Computed values

MnO [R3m] by r²SCAN (remark: not the ground state) → magnetic moment 2.50 Bohr magnetons per atom
MnBaSb₂ [No. 129] by LAK → magnetic moment 0.00 Bohr magnetons per atom